Computed values

binary-encounter-Bethe (BEB) theory on Hartree-Fock orbitals with an ωB97M-V threshold gives gaseous Mo(EtCp)(CO)(NO) (name: carbonyl(ethylcyclopentadienyl)(nitrosyl)molybdenum) (remark: not checked against measurements; its ionization threshold is unsure; Hartree-Fock's electronic state may differ from DFT's) a maximum total electron-impact ionization cross section of 26.2 Å² and an electron energy E$_{max}$ at peak ionization cross section of 78 eV.

binary-encounter-Bethe (BEB) theory on Hartree-Fock orbitals with an ωB97M-V threshold predicts that gaseous AlOI (name: iodooxoaluminium) (remark: not checked against measurements) has a maximum total electron-impact ionization cross section of 9.37 Å² and an electron energy E$_{max}$ at peak ionization cross section of 64 eV.

binary-encounter-Bethe (BEB) theory on Hartree-Fock orbitals with an ωB97M-V threshold predicts that gaseous Sb(OH)2 (name: dihydroxoantimony) (remark: not checked against measurements) has a maximum total electron-impact ionization cross section of 7.55 Å² and an electron energy E$_{max}$ at peak ionization cross section of 76 eV.

binary-encounter-Bethe (BEB) theory on Hartree-Fock orbitals with an ωB97M-V threshold predicts that gaseous CdF2 (name: cadmium difluoride) (remark: not checked against measurements) has a maximum total electron-impact ionization cross section of 5.90 Å² and an electron energy E$_{max}$ at peak ionization cross section of 118 eV.

binary-encounter-Bethe (BEB) theory on Hartree-Fock orbitals with an ωB97M-V threshold gives gaseous MoPhF5 (name: pentafluoro(phenyl)molybdenum) (remark: not checked against measurements; Hartree-Fock's electronic state may differ from DFT's) a maximum total electron-impact ionization cross section of 18.7 Å² and an electron energy E$_{max}$ at peak ionization cross section of 98 eV.

binary-encounter-Bethe (BEB) theory on Hartree-Fock orbitals with an ωB97M-V threshold predicts that gaseous AlH2Br (name: bromodihydridoaluminium) (remark: not checked against measurements) has a maximum total electron-impact ionization cross section of 7.92 Å² and an electron energy E$_{max}$ at peak ionization cross section of 58 eV.

binary-encounter-Bethe (BEB) theory on Hartree-Fock orbitals with an ωB97M-V threshold predicts that gaseous WF5(SH) (name: pentafluoro(sulfanyl)tungsten) (remark: not checked against measurements; Hartree-Fock's electronic state may differ from DFT's) has a maximum total electron-impact ionization cross section of 10.9 Å² and an electron energy E$_{max}$ at peak ionization cross section of 107 eV.

binary-encounter-Bethe (BEB) theory on Hartree-Fock orbitals with an ωB97M-V threshold predicts that gaseous TiCl4(PMe3) (name: tetrachloro(trimethylphosphine)titanium) (remark: not checked against measurements; Hartree-Fock's electronic state may differ from DFT's) has a maximum total electron-impact ionization cross section of 26.5 Å² and an electron energy E$_{max}$ at peak ionization cross section of 72 eV.

binary-encounter-Bethe (BEB) theory on Hartree-Fock orbitals with an ωB97M-V threshold predicts that gaseous InMe2(NMe3) (name: dimethyl(trimethylamine)indium) (remark: not checked against measurements) has a maximum total electron-impact ionization cross section of 20.9 Å² and an electron energy E$_{max}$ at peak ionization cross section of 74 eV.

binary-encounter-Bethe (BEB) theory on Hartree-Fock orbitals with an ωB97M-V threshold predicts that gaseous W(PF3) (name: (trifluorophosphine)tungsten) (remark: not checked against measurements; its ionization threshold is unsure; Hartree-Fock's electronic state may differ from DFT's; a ground state's spin is unsure) has a maximum total electron-impact ionization cross section of 11.2 Å² and an electron energy E$_{max}$ at peak ionization cross section of 82 eV.

binary-encounter-Bethe (BEB) theory on Hartree-Fock orbitals with an ωB97M-V threshold gives gaseous B(SiMe3)Cl2 (name: dichloro(trimethylsilyl)borane) (remark: not checked against measurements) a maximum total electron-impact ionization cross section of 19.5 Å² and an electron energy E$_{max}$ at peak ionization cross section of 71 eV.

binary-encounter-Bethe (BEB) theory on Hartree-Fock orbitals with an ωB97M-V threshold gives gaseous SiH3(iPr-amd) (name: (N,N'-diisopropylacetamidinato)silane) (remark: not checked against measurements) a maximum total electron-impact ionization cross section of 28.0 Å² and an electron energy E$_{max}$ at peak ionization cross section of 76 eV.

binary-encounter-Bethe (BEB) theory on Hartree-Fock orbitals with an ωB97M-V threshold predicts that gaseous CoCp(CO)(PH3) (name: carbonyl(cyclopentadienyl)(phosphine)cobalt) (remark: not checked against measurements; its ionization threshold is unsure; Hartree-Fock's electronic state may differ from DFT's) has a maximum total electron-impact ionization cross section of 20.4 Å² and an electron energy E$_{max}$ at peak ionization cross section of 83 eV.

binary-encounter-Bethe (BEB) theory on Hartree-Fock orbitals with an ωB97M-V threshold gives gaseous WBr2 (name: tungsten dibromide) (remark: not checked against measurements; Hartree-Fock's electronic state may differ from DFT's) a maximum total electron-impact ionization cross section of 13.0 Å² and an electron energy E$_{max}$ at peak ionization cross section of 63 eV.

binary-encounter-Bethe (BEB) theory on Hartree-Fock orbitals with an ωB97M-V threshold predicts that gaseous Mo(C2H4)(CO) (name: carbonyl(ethylene)molybdenum) (remark: not checked against measurements; Hartree-Fock's electronic state may differ from DFT's; a ground state's spin is unsure) has a maximum total electron-impact ionization cross section of 14.0 Å² and an electron energy E$_{max}$ at peak ionization cross section of 72 eV.

binary-encounter-Bethe (BEB) theory on Hartree-Fock orbitals with an ωB97M-V threshold predicts that gaseous PtI3 (name: platinum triiodide) (remark: not checked against measurements; Hartree-Fock's electronic state may differ from DFT's) has a maximum total electron-impact ionization cross section of 19.7 Å² and an electron energy E$_{max}$ at peak ionization cross section of 60 eV.